Simulation summary

OFR2 predicts that hexagonal zirconium monotelluride (ZrTe) [P-6m2, hexagonal] (under uniaxial strain of +0.75% in the [11-20] direction) has an electronic DOS in a window of about ±0.2 eV centered on the Fermi energy of 0.154 states/eV per atom, an avg. Fermi velocity v_F of 2.614 10⁵ m/s, a strain energy of 0.371 meV atom⁻¹ and a uniaxial normal stress (compression negative) of 0.689 GPa.

HSE06 gives rhombohedral AgAl4 [R-3m, rhombohedral] (under uniaxial strain of +2% in the [11-20] direction) an electronic DOS in a window of about ±0.2 eV centered on the Fermi energy of 0.275 states/eV per atom, a strain energy of 3.439 meV atom⁻¹ and a uniaxial normal stress (compression negative) of 3.024 GPa.

HSE06 predicts that Mg2Sc2Ni [I4/mmm] (-1% biaxial strain in the (001) plane) has an electronic DOS in a window of about ±0.2 eV centered on the Fermi energy of 0.431 states/eV per atom.

LDA (VWN) predicts that cubic BaLaPt4 [F-43m, cubic] has an electronic DOS in a window of about ±0.2 eV centered on the Fermi energy of 0.691 states/eV per atom.

v2-sregTM predicts that trigonal Pt2Se4Te2Ti [P-3m1, trigonal] (uniaxial ε_[11-20] = +2%, ε_⊥ = 0) has an electronic DOS in a window of about ±0.2 eV centered on the Fermi energy of 0.345 states/eV per atom, a spin polarisation near the Fermi level of 54.52 % and a largest single-site spin moment (m_max) of 0.238 μB.

MS-B86bl gives cubic cadmium oxide (CdO) [Fm-3m, cubic] (biaxial ε_∥ = +2.4%, (001) plane) an electronic DOS in a window of about ±0.2 eV centered on the Fermi energy of 0.172 states/eV per atom, an avg. Fermi velocity v_F of 2.227 10⁵ m/s, a strain energy of 7.546 meV atom⁻¹ and an average in-plane stress (tensile positive) of 3.668 GPa.

r2SCAN predicts that trigonal diniobium carbide (Nb2C) [P-3m1, trigonal] has an electronic DOS in a window of about ±0.2 eV centered on the Fermi energy of 0.331 states/eV per atom and an avg. Fermi velocity v_F of 3.376 10⁵ m/s.

r2SCAN gives tetragonal RbS2Tl3 [P-4m2, tetragonal] (at 0.5 GPa) an electronic DOS in a window of about ±0.2 eV centered on the Fermi energy of 0.017 states/eV per atom.